Simulation summary

formula	symmetry	case	method	energy relative to the unstrained structure [meV atom⁻¹]	⟨σ<sub>∥</sub>⟩ (tension positive) [GPa]
ordered Ge<sub>0.625</sub>Si<sub>0.375</sub>	P3m1, no. 156	under biaxial strain of +1% in the (0001) plane	AM05	2.536	1.821